SrRu4P3 (P4/mmm) / r2SCAN / spectral position of the reflectivity minimum: 510 nm / R_min at the reflectivity dip: 42 %
Ni3VTe4 (P-43m) / r2SCAN / spectral position of the reflectivity minimum: 520 nm / R_min at the reflectivity dip: 34 %
Hf2RhIr (Cmcm) / r2SCAN / spectral position of the reflectivity minimum: 420 nm / R_min at the reflectivity dip: 42 %
LaScC (Pmmn) / r²SCAN+rVV10 / spectral position of the reflectivity minimum: 420 nm / R_min at the reflectivity dip: 39 %